Calculated properties

Q: What does MACE-MPA-0+D3(BJ) (machine-learned potential) give for Ge1 Na2 S3 in Cmc2<sub>1</sub>?
A: The cell volume per atom is 24.4 A^3/atom.